DFT results

[r2SCAN meta-GGA] alpha-Al2O3, C_Al-C_O associate, charge -3: O Bader charge (one atom, 2.3 Å from the defect center) = -1.61 e, O Bader charge (one atom, 2.4 Å from the defect center) = -1.61 e, Al Bader charge (one atom, 2.4 Å from the defect center) = 2.49 e, Al Bader charge (one atom, 2.5 Å from the defect center) = 2.48 e, Al Bader charge (one atom, 2.6 Å from the defect center) = 2.49 e, 2-atom average of the O net atomic charge (Bader) at 2.6 Å from the defect center = -1.64 e
[r²SCAN on r²SCAN+rVV10 geometries] (101) surface of α-cristobalite SiO2 with a single-silanol density of 4.9 nm⁻², surface O atom (bonded to H and Si, and to Hf of the adsorbate; level with the adsorbate-free surface's top heavy atom) beside the adsorbed product of the step O-HfCl3* + tBuOH → O-HfCl2(OtBu)* + HCl (earlier: HfCl4 binds at O-H and loses Cl as HCl), coverage 0.61 per nm² (remark: the product may have lower forms): ground-state Bader charge of O = -1.47 e, Bader charge on O in the core-hole state, including the charge of the hole = -0.90 e
[r²SCAN on r²SCAN+rVV10 geometries] hydroxylated monoclinic HfO2 (-111) facet with 2.3 terminal OH and 2.3 μ-OH groups per nm², surface O atom (bonded to 2 Hf, and to Hf of the adsorbate; 0.6 Å below the adsorbate-free surface's top heavy atom; one of 2 alike) beside the adsorbed product of the step O-H* + (O)2Hf(C5H5)(NMe2)* → (O)3Hf(C5H5)* + HNMe2 (earlier: HfCp(NMe2)3 binds at O-H and loses NMe2 as HNMe2, then the grafted group loses NMe2 as HNMe2 to another O-H), coverage 0.76 per nm² (remark: the product may have lower forms): ground-state Bader charge of O = -1.29 e, Bader charge on O in the core-hole state, including the charge of the hole = -0.78 e, peak-to-peak variation of the initial-state oxygen 1s shift among like atoms = 0.20 eV
[r2SCAN meta-GGA] ordered Hf0.5Zr0.5O2 (Pc, no. 7), La_Hf center, polar orthorhombic phase, Hf and Zr in alternate (001) planes, charge -1, atom: O with 2 Zr at 2.11 to 2.24 Å, 1 Hf at 2.15 Å and 1 La at 2.43 Å, 2.4 Å from the defect: ground-state Bader charge of O = -1.35 e, Bader charge difference Δq of O (defective minus pristine crystal) = -0.01 e
[r2SCAN meta-GGA] InGaZnO4 (P2/m, no. 10), In_i center, Ga and Zn ordered in rows, charge +3, on the In site with 6 O at 2.17 to 2.23 Å, atom: O with 2 Ga at 1.90 to 1.91 Å, 1 In at 2.05 Å and 1 Zn at 2.45 Å, 2.0 Å from the defect: ground-state Bader charge of O = -1.29 e, Bader charge difference Δq of O (defective minus pristine crystal) = 0.01 e
[r2SCAN meta-GGA] α-SnO (P4/nmm), In on Sn's site, charge -1, atom: O with 3 Sn at 2.17 to 2.19 Å and 1 In at 2.39 Å, 2.4 Å from the defect: ground-state Bader charge of O = -1.31 e, Bader charge difference Δq of O (defective minus pristine crystal) = 0.01 e
[r2SCAN meta-GGA] wurtzite ZnO, Al_Zn-Li_Zn associate, charge 0: O Bader charge (one atom, 3.3 Å from the defect center) = -1.43 e, 2-atom average of the Zn net atomic charge (Bader) at 4.0 Å from the defect center = 1.27 e, Zn Bader charge (one atom, 4.3 Å from the defect center) = 1.28 e, 2-atom average of the Zn net atomic charge (Bader) at 4.6 Å from the defect center = 1.27 e
[r²SCAN on r²SCAN+rVV10 geometries] hydroxylated (-111) surface of monoclinic ZrO2 with 4.5 bridging OH groups per nm², surface O atom (bonded to 3 Zr, and to Hf of the adsorbate; 0.7 Å below the adsorbate-free surface's top heavy atom) beside intact adsorbed HfCl4, coverage 0.75 per nm² (remark: a bond of the surface opens): ground-state Bader charge of O = -1.37 e, Bader charge on O in the core-hole state, including the charge of the hole = -0.84 e
[r²SCAN on r²SCAN+rVV10 geometries] bare W(110), O atom (in CO; bonded to C, and to W of the surface) of the adsorbed product of the step Ru(dmbd)(CO)3 → Ru(dmbd)(CO)2* + CO* (dmbd = 2,3-dimethylbutadiene), coverage 0.88 per nm² (remark: the product may have lower forms): ground-state Bader charge of O = -1.19 e, Bader charge on O in the core-hole state, including the charge of the hole = -0.78 e, number of electrons gained by the adsorbate on core-hole formation from Bader analysis, which overestimates the charge transfer = 0.90
[r²SCAN on r²SCAN+rVV10 geometries] clean (0001) surface of cobalt, O atom (bonded to 3 Co of the surface) of reacted N2O (split into N2 (on Co) and O (on Co)), coverage 1.19 per nm² (remark: other products may be lower): ground-state Bader charge of O = -0.97 e, Bader charge on O in the core-hole state, including the charge of the hole = -0.71 e, ground-state local spin moment of O = 0.20 Bohr magnetons, O local magnetic moment (spin part, with core hole) = 0.10 Bohr magnetons, number of electrons gained by the adsorbate on core-hole formation from Bader analysis, which overestimates the charge transfer = 0.76
[r2SCAN meta-GGA] rutile TiO2 (P4_2/mnm, no. 136), Zn_Ti center, charge -2: 2-atom average of the O net atomic charge (Bader) at 2.0 Å from the defect center = -1.14 e, 4-atom average of the O net atomic charge (Bader) at 2.1 Å from the defect center = -1.15 e, 2-atom average of the Ti net atomic charge (Bader) at 2.9 Å from the defect center = 2.34 e, 4-atom average of the O net atomic charge (Bader) at 3.5 Å from the defect center = -1.18 e, 3-atom average of the Ti net atomic charge (Bader) at 3.5 Å from the defect center = 2.33 e
[r²SCAN on r²SCAN+rVV10 geometries] Si(100)-(2×1):H with H–Si–Si–H dimers, O atom (in C2H5O; bonded to C, and to Si of the surface) of reacted MeCHO (turned into C2H5O (with H from the slab, on Si)), coverage 0.85 per nm² (remark: other products may be lower): ground-state Bader charge of O = -1.39 e, Bader charge on O in the core-hole state, including the charge of the hole = -0.81 e, number of electrons gained by the adsorbate on core-hole formation from Bader analysis, which overestimates the charge transfer = 0.22